First-principles data

formula & space group & case & method & softest optical mode frequency at q = 0 (negative if unstable) [cm-1] \\
\hline
Cu2Au2Ag & C2/c & -0.75% biaxial strain in the (001) plane & PBEsol & 35.89 \\
CGe$_3$Sn$_2$V$_2$ & Pmm2, #25 & on the lattice of Sn2Si2CGe3 & PET-OMat-S (machine-learned potential) & -27.40 \\
CdPb$_3$Te$_4$ & C2/m, #12 & - & HSE06 & 23.18 \\
AlGeSbSe & P3m1, #156 & - & r2SCAN+D3(BJ) & 56.40 \\